PBEsol on rescaled r2SCAN geometries gives a free-standing 0.47 nm diameter [001] nanowire of RhSi in Pnma (8 atoms per repeat, as Rh4Si4, 300 K, current along the wire) (remark: not checked against measurements; partly reconstructed from the ideal cut; gapped, so only thermal carriers conduct and the value is very unsure) a ballistic conductance of 0.0332 G₀, a Sharvin conductance per unit area of 0.0151 ×10¹⁵ S/m², a ballistic G/A as a fraction of the bulk value of 0.0631 and a bulk-normalized conductivity (CRTA, same τ as bulk) of 0.0340.

PBEsol + non-self-consistent spin-orbit coupling on rescaled r2SCAN geometries predicts that a free-standing 0.8 nm diameter [110] nanowire of PtAl in P213 (24 atoms per repeat, as Al12Pt12, 300 K, current along the wire) (remark: not checked against measurements) has a ballistic conductance of 2.86 G₀, a Sharvin conductance per unit area of 0.441 ×10¹⁵ S/m², a ballistic G/A as a fraction of the bulk value of 2.21 and a bulk-normalized conductivity (CRTA, same τ as bulk) of 1.22.